DFT results

compound & system & functional & new Cl–Li bond length in the product [Å] \\
\hline
(100) facet of LiF & ligand transfer F* + SnCl4 → Cl* + SnFCl3, which hands Cl to a top Li atom (originally bonded to 5 F), 1.18 nm^2 surface supercell & r²SCAN+rVV10 & 2.37 \\